Computed values

[HISS] near-interfacial oxygen vacancy in the SiO2/Si(110) system, site in the amorphous SiO2 film, 0.6 Å off interface 2, CN = 2 (Si) (remark: one site in one model; shallow levels aren't counted): most stable charge state over the full Si bandgap = 0.00 e